Simulation summary

crystal	system	theory	remark	segregation energy from a substitutional site in bulk Rh (negative if bound) (most stable site) [eV]
Rh Σ5 (001) twist GB (fcc) with Zr	solute concentration at the boundary of 1 atom/0.72 nm²	RPBE	the same calculation in r2SCAN missed its lab check	-0.50